DFT results

With MS-B86bl, we obtain for a (110) slab of tetragonal InSn<sub>2</sub>Se<sub>4</sub> [No. 122] (slab thickness = 7.0 Å) an electron work function of 5.0 eV. Calculations on a slab cut parallel to the (100) plane of TaRuRhGe (about 8 Å thick, with cobalt in place of the outermost rhodium) with vdW-DF-C09 yield an electron work function of 4.4 eV. Calculations on a (100) slab of MoSi2-type Au<sub>2</sub>Al (slab thickness = 10.0 Å) with HISS yield an electron work function of 4.6 eV. With DFT-HSE06, we obtain for the (110) surface of Mg2AuAg [Fm-3m] (9.2 Å film) an electron work function of 4.1 eV. With r2SCAN+SOC, we obtain for a (110) slab of tetragonal Mg<sub>2</sub>Rh<sub>3</sub>In [No. 123] (slab thickness = 8.9 Å) an electron work function of 4.4 eV. With HSE03, we obtain for a (001) slab of monoclinic V<sub>2</sub>NiSi<sub>2</sub> [No. 12] (slab thickness = 7.6 Å) an electron work function of 4.2 eV. Calculations on a 2D sheet of orthorhombic NbCoTe<sub>2</sub> [No. 64] (2 ML) with DFT (LDA) yield an electron work function of 4.7 eV. Calculations on a slab cut parallel to the (100) plane of Zr<sub>2</sub>Sn (about 8 Å thick, with aluminum in place of the outermost tin) with DFT-r2SCAN yield an electron work function of 3.6 eV.